First-principles data

Calculations on a Si atom (bonded to 3 Si at 2.35 to 2.40 Å; 0.0 Å from the defect's centre; 0.4 Å into the Si from the interface) at a Si dangling bond (backed by three Si, a model of the Pb1 centre) (charge -1; 0.4 Å into the Si from the interface) in a stack of SiO₂/Si(001) interface with PBEsol ΔSCF on HSE06 geometries (remark: atoms' shifts narrowly missed their lab check; one small model of the interface; the frozen core made Si's shifts 12% too large in test molecules) yield an E_B(Si 2p, with defect) − E_B(Si 2p, same atom without defect) of -1.47 eV, an initial-state component of the Si 2p CLS vs. the same atom in the defect-free cell of -1.20 eV and a ΔE_B^final(Si 2p), screening term only, vs. the same atom without the defect of -0.27 eV.

With PBEsol ΔSCF on HSE06 geometries, we obtain for a Si atom (bonded to 1 O at 1.64 Å and 3 C at 1.88 to 1.89 Å; 2.2 Å from the defect's centre; 0.3 Å into the 4H-SiC from the interface at the C face (000-1) of 4H-SiC) at interstitial C (charge 0; 2.4 Å into the 4H-SiC from the interface at the C face (000-1) of 4H-SiC) in a stack of SiO₂ on the (0001) and (000-1) surfaces of 4H-SiC (remark: atoms' shifts narrowly missed their lab check; one small model of the interface; the frozen core made Si's shifts 12% too large in test molecules) a Si 2p XPS chemical shift from the mean binding energy in the defect-free 4H-SiC interior of 0.60 eV, a Si 2p ΔBE (initial-state part, ref. mean BE inside 4H-SiC without the defect) of 0.33 eV and a screening term in ΔE_B(Si 2p), with the mean line inside the defect-free 4H-SiC taken as zero of 0.27 eV.